{"compound": "InGa2Sb3", "space_group": "Cmc21", "method": "r²SCANh", "formation energy from the elements [eV per atom]": -0.26}